Task: estimate the harmonic transition-state theory on optB88-vdW//rev-vdW-DF2 result for RuHCl3(ads) → RuCl3(ads) + H(ads) on RuAl(110) with mixed Al/Ru termination (remark: the same calculation in rev-vdW-DF2 missed its lab check on barriers).
Answer: 200 °C forward rate constant, log10(k/s⁻¹) 8.6, 300 °C forward rate constant, log10(k/s⁻¹) 9.4, 400 °C forward rate constant, log10(k/s⁻¹) 9.9 and log10 of the reverse rate constant in s⁻¹ at 300 °C, per site at unit coverages 10.9

Task: estimate the harmonic transition-state theory on r2SCAN+rVV10//rev-vdW-DF2 result for formation of cyclo[CH(SiH2)CHCHCHCH]* and H* from cyclo[CH(SiH3)CHCHCHCH]* on the Ti5Si3(0001) facet with Si/Ti termination (remark: the same calculation in rev-vdW-DF2 missed its lab check on barriers; run without spin, with rev-vdW-DF2's change with spin added; the program warned about an electronic state; it probably has a faster way to split).
Answer: 200 °C forward rate constant, log10(k/s⁻¹) 9.0, 300 °C forward rate constant, log10(k/s⁻¹) 9.7, 400 °C forward rate constant, log10(k/s⁻¹) 10.2, log10 of the reverse rate constant in s⁻¹ at 300 °C, per site at unit coverages -2.0 and log10 of the probability of reaction per surface impingement from the gas at 300 °C 0.0